LiLa2CCl2 [P-3m1], (0001) surface plane by r2SCAN meta-GGA => E_surf 0.35 J/m2
Y2RuGe [Fm-3m], (110) surface plane by r2SCAN meta-GGA => E_surf 0.86 J/m2